Simulation summary

We ran HSE06 hybrid DFT on BPd<sub>2</sub> in Pnnm (-2.4% uniaxial strain parallel to [010]) and found that its calculated band-gap energy is 0.0 eV. When β-lead monoxide in Pbcm (+1.6% uniaxial strain parallel to [001]) is calculated with HSE06+D3, the calculated band-gap energy is 3.0 eV. As measured, unstrained PbO (orthorhombic, Pbcm) has a band gap of 2.67 eV (300 K, indirect). When Al<sub>3</sub>GaOs<sub>2</sub> in C2 is calculated with DFT (PBEsol), the effective mass of electrons is 0.54 m_0. When Pd6AuAg in P4/mmm is calculated with r2SCAN meta-GGA, the atomic volume is 15 A^3/atom. We ran r2SCAN meta-GGA on CuIr<sub>3</sub>Zn<sub>4</sub> in Pmmm and found that its density of states N(E) averaged over approximately E<sub>F</sub> ± 0.4 eV is 0.398 states/eV per atom and its energy per atom referenced to the I4/mmm atomic arrangement is -5.477 meV atom⁻¹. When Zr3W3C5 in Cm (+2% biaxial strain in the (001) plane) is calculated with DFT (PBEsol), the atomic volume is 13 A^3/atom. We ran HSE06 hybrid DFT on HfPdSb in P-62m (remark: doubtful: it includes the strain energy of another functional's geometry) and found that its E<sub>form</sub> is -0.7 eV atom⁻¹. We ran r²SCAN+rVV10 on LaNiRuSn<sub>2</sub> in P4/nmm and found that its calculated band-gap energy is 0.0 eV. We ran r2SCAN meta-GGA on Ta7Co6 in R-3m and found that its atomic volume is 14 A^3/atom. We ran AM05 on AgAuNiSn in P3m1 and found that its density of states N(E) averaged over approximately E<sub>F</sub> ± 0.2 eV is 0.398 states/eV per atom and its average Fermi velocity is 5.874 10⁵ m/s. We ran HSE06+D3(BJ) on C3H5AuClN in P21/m (at 2 GPa) and found that its atomic volume is 11 A^3/atom. When AuPd<sub>2</sub>Te<sub>6</sub> in P-31m (biaxially strained by -1.2% in the (0001) plane) is calculated with r²SCAN+rVV10 (remark: doubtful), the density of states N(E) averaged over approximately E<sub>F</sub> ± 0.2 eV is 0.492 states/eV per atom. When Ag<sub>2</sub>Br<sub>6</sub>CsRb in P4/mmm (ordering with P4/mmm symmetry, 33% of pairs unlike) is calculated with optB88-vdW, the density of states N(E) averaged over approximately E<sub>F</sub> ± 0.4 eV is 0.302 states/eV per atom. We ran DFT (PBEsol) on potassium hexafluorotantalate (KTaF<sub>6</sub>) in R-3m and found that its atomic volume is 17 A^3/atom. We ran HSE06 hybrid DFT on LiO<sub>2</sub>Sc in P6<sub>3</sub>/mmc and found that its theoretical density is 2.786 g/cm3, its mean NN distance is 1.853 Å, its unit-cell edge length a is 3.200 Å, its c is 11.28 Å and its average nearest-neighbor distance at the 6-coordinate Sc site is 2.129 Å. When Ba<sub>2</sub>NiPtSb<sub>2</sub> in P-6m2 is calculated with r2SCAN meta-GGA, the density of states N(E) averaged over approximately E<sub>F</sub> ± 0.2 eV is 0.762 states/eV per atom, the electron spin polarization in an energy window around E<sub>F</sub> is -35.44 %, the isotropic shear modulus μ (Hill approximation) is 25.63 GPa, the Hill-averaged Young's modulus is 67.16 GPa, the elastic stiffness constant C<sub>11</sub> is 109.0 GPa and the elastic stiffness constant C<sub>12</sub> is 63.95 GPa. When Hf<sub>2</sub>O<sub>8</sub>SiTi in P2/m (external pressure of 6 GPa) is calculated with PET-MAD-S 1.6 (machine-learned potential), the atomic volume is 11 A^3/atom. When AlCu<sub>2</sub>Ir<sub>3</sub> in P4mm is calculated with DFT (PBEsol), the density of states N(E) averaged over approximately E<sub>F</sub> ± 0.2 eV is 0.762 states/eV per atom. We ran r²SCAN+rVV10 on Ga<sub>4</sub>Mn<sub>2</sub>Sc in I4/mmm and found that its E<sub>form</sub> is -0.4 eV atom⁻¹. When CuFeNaSeTe in P3m1 is calculated with HSE06 hybrid DFT, the net spin moment is 0.8 μ_B/atom. When MgHfNi4 in F-43m (-2.4% biaxial strain in the (001) plane) is calculated with optB86b-vdW, the density of states N(E) averaged over approximately E<sub>F</sub> ± 0.2 eV is 0.672 states/eV per atom, the E<sub>strain</sub> is 11.69 meV atom⁻¹ and the mean in-plane normal stress in the tension-positive convention is -6.167 GPa. When Ba<sub>2</sub>Nb<sub>5</sub>O<sub>9</sub> in P4/mmm (under biaxial strain of +2.25% in the (100) plane, other dimensions fixed) is calculated with r2SCAN meta-GGA, the mean NN distance is 2.184 Å, the d<sub>min</sub>(O–first shell) is 1.991 Å and the first-shell O bond distance (max.) is 2.246 Å. When NbSe<sub>3</sub>TeZr in Pm (biaxially strained by +1.5% in the (001) plane) is calculated with r2SCAN meta-GGA, the density of states N(E) averaged over approximately E<sub>F</sub> ± 0.4 eV is 0.526 states/eV per atom. We ran optB88-vdW on Bi<sub>2</sub>Zn in P-3m1 (sheared by +5.4% between the [1-100] and [0001] axes) and found that its average Fermi velocity is 6.601 10⁵ m/s and its τ is 0.478 GPa. We ran HSE06 hybrid DFT on Fe<sub>5</sub>Ga in C2/m (ferromagnetic) and found that its calculated band-gap energy is 0.0 eV. When AsTe<sub>4</sub>Ti in P2/m is calculated with r2SCAN meta-GGA (remark: doubtful: the k-mesh, or the interpolation on it, may be too coarse), the density of states N(E) averaged over approximately E<sub>F</sub> ± 0.2 eV is 0.443 states/eV per atom. When niobium monosulfide (NbS) in I4<sub>1</sub>md is calculated with HSE06 hybrid DFT (remark: doubtful: it includes the strain energy of another functional's geometry), the relative energy E<sub>rel</sub> vs. the NiAs-type polymorph is -1.38 meV atom⁻¹. We ran HSE06+D3(BJ) on 1T-platinum diselenide (+1% uniaxial strain parallel to [11-20]) and found that its density of states N(E) averaged over approximately E<sub>F</sub> ± 0.2 eV is 0.081 states/eV per atom. We ran DFT (PBEsol) on CuPt-ordered As<sub>2</sub>GaIn in R3m and found that its atomic volume is 26 A^3/atom. We ran DFT (PBEsol) on Ni<sub>2</sub>Pd<sub>7</sub>SbSn<sub>2</sub> in P-3m1 and found that its atomic volume is 15 A^3/atom. When Co<sub>3</sub>Lu<sub>2</sub>NiSi<sub>4</sub> in I2<sub>1</sub>2<sub>1</sub>2<sub>1</sub> is calculated with DFT (PBEsol), the E<sub>form</sub> is -0.9 eV atom⁻¹. When Al<sub>4</sub>BP<sub>5</sub> in I-4m2 is calculated with DFT (PBEsol) (remark: without LO-TO splitting), the highest-frequency Γ mode without LO–TO splitting is 620 1/cm.